Al(C2H5)F(a) → Al(C2H5)(a) + F(a) on RuAl(110)-Al/Ru by harmonic transition-state theory on rev-vdW-DF2 (remark: this method missed its lab check on barriers) → log10 of the forward rate constant in s⁻¹ at 200 °C 7.7, log10 of the forward rate constant in s⁻¹ at 300 °C 8.7, log10 of the forward rate constant in s⁻¹ at 400 °C 9.3, log10(k_rev/s⁻¹) at 300 °C, per site at unit coverages 12.9
bond-breaking step Ir(CH2CHCH2)3* → Ir(CH2CHCH2)2(CH2CHCH)* + H* on hydrogen-precovered iridium (211), 5.5 H nm⁻², 1.82 nm² cell by harmonic transition-state theory on RPBE//rev-vdW-DF2 (remark: the barrier may be too high, as the path starts above the reactants' lowest state; may be too fast, as any rise to the separated fragments isn't counted) → log10 of the forward rate constant in s⁻¹ at 200 °C 8.5, log10 of the forward rate constant in s⁻¹ at 300 °C 9.4, log10 of the forward rate constant in s⁻¹ at 400 °C 10.0
CHCHCCHCHC(a) → CHCHCCH(a) + CHC(a) on the rhodium (100) surface by harmonic transition-state theory on RPBE//rev-vdW-DF2 → log10 of the forward rate constant in s⁻¹ at 200 °C 1.6, log10 of the forward rate constant in s⁻¹ at 300 °C 3.6, log10 of the forward rate constant in s⁻¹ at 400 °C 5.1, log10(k_rev/s⁻¹) at 300 °C, per site at unit coverages 1.4
AlH3(N(CH3)3)* → AlH2(N(CH3)3)* + H* on Ru(0001) precovered with 11.8 F per nm², 1.02 nm² cell by harmonic transition-state theory on optB88-vdW//rev-vdW-DF2 (remark: the same calculation in rev-vdW-DF2 missed its lab check on clean surfaces' barriers; an adsorbed state may be short-lived; it may split as it lands; the saddle has no imaginary mode on a rigid slab; the saddle is mainly another motion than the bond's breaking; may be too fast, as any rise to the separated fragments isn't counted) → log10 of the forward rate constant in s⁻¹ at 200 °C 12.2, log10 of the forward rate constant in s⁻¹ at 300 °C 12.2, log10 of the forward rate constant in s⁻¹ at 400 °C 12.2
SiCl4* → SiCl3* + Cl* step on a CoSi(100) slab with Co/Si termination and 3.2 Me-amd per nm² already adsorbed, 1.56 nm² cell, Me-amd: N,N'-dimethylacetamidinate by harmonic transition-state theory on rev-vdW-DF2 (remark: this method missed its lab check on clean surfaces' barriers; the layer has a lower arrangement that the search missed; the barrier may be too low, as DFT didn't follow the whole path; a lower path may have been missed; may be too fast, as any rise to the separated fragments isn't counted) → log10 of the forward rate constant in s⁻¹ at 200 °C 8.8, log10 of the forward rate constant in s⁻¹ at 300 °C 9.5, log10 of the forward rate constant in s⁻¹ at 400 °C 10.0
COOH(ads) → CO2(ads) + H(ads) on C54-TiSi2(131) (Si/Ti termination, a < b < c) by harmonic transition-state theory on RPBE//rev-vdW-DF2 → log10 of the forward rate constant in s⁻¹ at 200 °C 9.8, log10 of the forward rate constant in s⁻¹ at 300 °C 10.4, log10 of the forward rate constant in s⁻¹ at 400 °C 10.8, log10(k_rev/s⁻¹) at 300 °C, per site at unit coverages 4.8
dissociation of adsorbed SiHF3 into adsorbed SiHF2 and F on Mo/Si-terminated tetragonal MoSi2(110) by harmonic transition-state theory on RPBE//rev-vdW-DF2 (remark: it probably has a faster way to split) → log10 of the forward rate constant in s⁻¹ at 200 °C -0.7, log10 of the forward rate constant in s⁻¹ at 300 °C 1.6, log10 of the forward rate constant in s⁻¹ at 400 °C 3.2, log10(k_rev/s⁻¹) at 300 °C, per site at unit coverages 6.3, base-10 logarithm of the reactive sticking coefficient at 300 °C -10.3
the reaction NH3* + I* → NH2* + HI* on Sc/Si-terminated ScSi(010) (axes c < a < b) by harmonic transition-state theory on RPBE//rev-vdW-DF2 (remark: a lower path, on which other bonds change too, may exist) → log10 of the forward rate constant in s⁻¹ at 200 °C, per site at unit coverages -9.1, log10 of the forward rate constant in s⁻¹ at 300 °C, per site at unit coverages -5.3, log10 of the forward rate constant in s⁻¹ at 400 °C, per site at unit coverages -2.5, log10(k_rev/s⁻¹) at 300 °C, per site at unit coverages 10.2
dissociation of adsorbed cyclo[C(CH2O)CHCHCHCH] into cyclo[C(CHO)CHCHCHCH]* and H* on Pt(111) by harmonic transition-state theory on r²SCAN+rVV10//rev-vdW-DF2 (remark: the same calculation in rev-vdW-DF2 missed its lab check on barriers) → log10 of the forward rate constant in s⁻¹ at 200 °C 10.9, log10 of the forward rate constant in s⁻¹ at 300 °C 11.3, log10 of the forward rate constant in s⁻¹ at 400 °C 11.6, log10(k_rev/s⁻¹) at 300 °C, per site at unit coverages 4.4
Al(CH3)ClI(ads) → Al(CH3)Cl(ads) + I(ads) on Al-terminated D023-ZrAl3(110) by harmonic transition-state theory on RPBE//rev-vdW-DF2 (remark: no saddle, as the path falls straight to the products) → log10 of the forward rate constant in s⁻¹ at 200 °C 13.0, log10 of the forward rate constant in s⁻¹ at 300 °C 12.9, log10 of the forward rate constant in s⁻¹ at 400 °C 12.8, log10(k_rev/s⁻¹) at 300 °C, per site at unit coverages 10.1, base-10 logarithm of the reactive sticking coefficient at 300 °C 0.0
elementary step NH3(ad) → NH2(ad) + H(ad) on acac-modified Mo(321) (ligand density 1.8 nm⁻²), 1.67 nm² cell, acac: acetylacetonate by harmonic transition-state theory on optB88-vdW//rev-vdW-DF2 (remark: the same calculation in rev-vdW-DF2 missed its lab check on clean surfaces' barriers; the layer has a lower arrangement that the search missed) → log10 of the forward rate constant in s⁻¹ at 200 °C 6.2, log10 of the forward rate constant in s⁻¹ at 300 °C 7.2, log10 of the forward rate constant in s⁻¹ at 400 °C 7.9, log10(k_rev/s⁻¹) at 300 °C, per site at unit coverages -3.9
elementary step SiCl3OH* → SiCl2OH* + Cl* on the Si termination of Mo3Si(110) at 11.8 nm⁻² O precoverage, 1.35 nm² cell by harmonic transition-state theory on r²SCAN+rVV10//rev-vdW-DF2 (remark: the same calculation in rev-vdW-DF2 missed its lab check on clean surfaces' barriers; the surface itself rearranges; it may split as it lands; the layer has a lower arrangement that the search missed) → log10 of the forward rate constant in s⁻¹ at 200 °C -0.2, log10 of the forward rate constant in s⁻¹ at 300 °C 2.1, log10 of the forward rate constant in s⁻¹ at 400 °C 3.8
CH3CHC(a) → CH2CHC(a) + H(a) on Ti5Si3(0001)-Si/Ti by harmonic transition-state theory on optB88-vdW//rev-vdW-DF2 (remark: the same calculation in rev-vdW-DF2 missed its lab check on barriers; the program warned about an electronic state; the barrier may be too low, as DFT didn't follow the whole path) → log10 of the forward rate constant in s⁻¹ at 200 °C 7.3, log10 of the forward rate constant in s⁻¹ at 300 °C 8.3, log10 of the forward rate constant in s⁻¹ at 400 °C 9.1, log10(k_rev/s⁻¹) at 300 °C, per site at unit coverages -0.7
the reaction Zn(C2H5)2F* + WOF3* → WO(C2H5)F3* + Zn(C2H5)F* on W(110) by harmonic transition-state theory on rev-vdW-DF2 (remark: this method missed its lab check on barriers; an adsorbate has partly split; the path's real top is probably higher; only an estimate, as no saddle converged) → log10 of the forward rate constant in s⁻¹ at 200 °C, per site at unit coverages 3.1, log10 of the forward rate constant in s⁻¹ at 300 °C, per site at unit coverages 4.7, log10 of the forward rate constant in s⁻¹ at 400 °C, per site at unit coverages 5.9, log10(k_rev/s⁻¹) at 300 °C, per site at unit coverages 6.2
surface step AlH(CH3)2(ads) → AlH(CH3)(ads) + CH3(ads) on Al/Ni-terminated NiAl(110) with a preadsorbed iPr-amd coverage of 1.2 nm⁻², 1.64 nm² cell, iPr-amd: N,N'-diisopropylacetamidinate by harmonic transition-state theory on optB88-vdW//rev-vdW-DF2 (remark: the same calculation in rev-vdW-DF2 missed its lab check on clean surfaces' barriers) → log10 of the forward rate constant in s⁻¹ at 200 °C 6.7, log10 of the forward rate constant in s⁻¹ at 300 °C 7.6, log10 of the forward rate constant in s⁻¹ at 400 °C 8.3, log10(k_rev/s⁻¹) at 300 °C, per site at unit coverages 11.3, log₁₀ of the reaction probability per gas-surface collision at 300 °C, without blocking by the layer 0.0
the reaction Ni(EtCp)2* → Ni(cyclo[C(CHCH3)CHCHCHCH])(EtCp)* + H* on Ni/Si-terminated NiSi(111) precovered with 3.9 CH3 per nm², 1.54 nm² cell by harmonic transition-state theory on RPBE//rev-vdW-DF2 (remark: may be too fast, as any rise to the separated fragments isn't counted; the reactant is unbound in this method, so this means little) → log10 of the forward rate constant in s⁻¹ at 200 °C 5.7, log10 of the forward rate constant in s⁻¹ at 300 °C 7.1, log10 of the forward rate constant in s⁻¹ at 400 °C 8.1
reaction Al(CH3CH(CH2)CH3)3* → Al(CH3CH(CH2)CH3)2* + CH3CH(CH2)CH3* on Al/Sc-terminated Al3Sc(111) precovered with 2.0 (MeCp) per nm², 2.03 nm² cell by harmonic transition-state theory on RPBE//rev-vdW-DF2 (remark: the surface itself rearranges; may be too fast, as any rise to the separated fragments isn't counted; the reactant is unbound in this method, so this means little) → log10 of the forward rate constant in s⁻¹ at 200 °C 7.7, log10 of the forward rate constant in s⁻¹ at 300 °C 8.4, log10 of the forward rate constant in s⁻¹ at 400 °C 8.9
bond scission in SiH2Br* yielding SiH2* + Br* on Si-terminated HfSi(210) (axes chosen so that b < c < a) by harmonic transition-state theory on rev-vdW-DF2 (remark: this method missed its lab check on barriers) → log10 of the forward rate constant in s⁻¹ at 200 °C 8.7, log10 of the forward rate constant in s⁻¹ at 300 °C 9.4, log10 of the forward rate constant in s⁻¹ at 400 °C 9.9, log10(k_rev/s⁻¹) at 300 °C, per site at unit coverages 6.5
decomposition of adsorbed WOCl4 to adsorbed WOCl3 and adsorbed Cl on silicon-terminated tetragonal WSi2(112) with 6.4 preadsorbed chlorine atoms per square nanometer, 1.24 nm² cell by harmonic transition-state theory on r²SCAN+rVV10//rev-vdW-DF2 (remark: the same calculation in rev-vdW-DF2 missed its lab check on clean surfaces' barriers; the surface itself rearranges; the layer has a lower arrangement that the search missed; may include a further rebuilding of the surface; only an estimate, as no saddle converged; may be too fast, as any rise to the separated fragments isn't counted) → log10 of the forward rate constant in s⁻¹ at 200 °C 5.9, log10 of the forward rate constant in s⁻¹ at 300 °C 7.1, log10 of the forward rate constant in s⁻¹ at 400 °C 8.0
CH3Cl(a) → CH3(a) + Cl(a) on HfN(100)-Hf/N by harmonic transition-state theory on r²SCAN+rVV10//rev-vdW-DF2 (remark: the same calculation in rev-vdW-DF2 missed its lab check on barriers) → log10 of the forward rate constant in s⁻¹ at 200 °C 13.0, log10 of the forward rate constant in s⁻¹ at 300 °C 13.0, log10 of the forward rate constant in s⁻¹ at 400 °C 13.0, log10(k_rev/s⁻¹) at 300 °C, per site at unit coverages -16.6, base-10 logarithm of the reactive sticking coefficient at 300 °C 0.0
reaction N2* → 2 N* on Al/Cu-terminated θ-CuAl2(101) by harmonic transition-state theory on r²SCAN+rVV10//rev-vdW-DF2 (remark: the same calculation in rev-vdW-DF2 missed its lab check on barriers) → log10 of the forward rate constant in s⁻¹ at 200 °C 3.9, log10 of the forward rate constant in s⁻¹ at 300 °C 4.8, log10 of the forward rate constant in s⁻¹ at 400 °C 5.4, base-10 logarithm of the reactive sticking coefficient at 300 °C -7.6
CH3CHCHC(CH3)O(a) → CH3CCHC(CH3)O(a) + H(a) on CoSi2(110)-Co/Si by harmonic transition-state theory on RPBE//rev-vdW-DF2 → log10 of the forward rate constant in s⁻¹ at 200 °C 4.0, log10 of the forward rate constant in s⁻¹ at 300 °C 5.7, log10 of the forward rate constant in s⁻¹ at 400 °C 6.8, log10(k_rev/s⁻¹) at 300 °C, per site at unit coverages 6.6, base-10 logarithm of the reactive sticking coefficient at 300 °C -8.1